First-principles data

| Formula | System | Functional | Remark | Result |
|---|---|---|---|---|
| unsupported (001) nanosheet comprising 6 cationic layers of orthorhombic Pca21-ZrO2 | polar axis c, with 4 H2O taken up on each face and 1 × (H⁺ taken off on the positive face and H⁺ added on the negative face) per 27 Å² cell | one-shot HSE06 on r²SCAN+rVV10 orbitals and geometries | this method missed its lab check; some molecules are loosely bound and turn easily; sensitive to the arrangement of H; the k-mesh can miss a band edge | bulk-referenced IP on the positive side of the polarization 7.30 eV; bulk-referenced IP on the negative side of the polarization 7.52 eV |
| unsupported 5-cation-layer Hf0.5Zr0.5O2 (101) slab cleaved from the tetragonal P42/nmc phase | indexed on a 3.6 × 3.6 × 5.2 Å cell, Hf and Zr in alternate planes, with 1 × (3 O replaced by 2 N) on each face per 45 Å² cell | one-shot HSE06 on r²SCAN+rVV10 orbitals and geometries | this method missed its lab check; it may have no barrier to the lower form; only metastable; the k-mesh can miss a band edge | bulk-referenced ionization potential on the side with the higher vacuum level 8.54 eV; ionisation energy I from bulk Ev at the face with lower E_vac 8.19 eV |
| unsupported (101) nanosheet comprising 8 cationic layers of orthorhombic Pca21-HfO2 | polar axis c, with 3 × (O added as a peroxide) on each face per 36 Å² cell | r²SCAN+rVV10 | not checked against measurements; it may have no barrier to the lower form; only metastable; the k-mesh can miss a band edge | IE (positive polar face) 4.48 eV; ionization energy of the negative polar surface 7.35 eV; EA (positive polar face) 3.51 eV; EA (negative polar face) 6.38 eV; calculated bandgap energy (counting any surface states) 0.97 eV |